DFT results

| compound | system | method | remark | harmonic frequency [1/cm] |
|---|---|---|---|---|
| H–Si(100)(2×1) with one Si–H bond per dimer atom | band of the Si-B stretch of BH bonded to B and Si (mixed with the motion of the slab's own bonds; one mode per cell) at the reacting site after the step Si-H* + B2H6 → Si-B2H5* + H2, 1.2 nm² supercell | rev-vdW-DF2 | the product may have lower forms | 595 |